Computed values

formula & symmetry & functional & theoretical band-gap energy [eV] \\
\hline
Mg$_{4}$AlGa$_{3}$S$_{10}$ & Cm, #8 & TM & 1.74 \\